Calculated properties

Calculations on Ga₄In₄SeSTe₆ (Pm, #6) with DFT (r2SCAN) (remark: doubtful: it includes the strain energy of another functional's geometry) yield an energy of mixing from In2Ga2SeTe3 and In2Ga2STe3 in the R3m structure of 0.608 meV/atom.